DFT results

Calculations on P substituting for N (site 2 of 4) in Ga5N4As (R3m) (1 in 16) with HSE06 yield an electronic density of states near the Fermi level (within about 0.4 eV) of 0.056 states/eV per atom.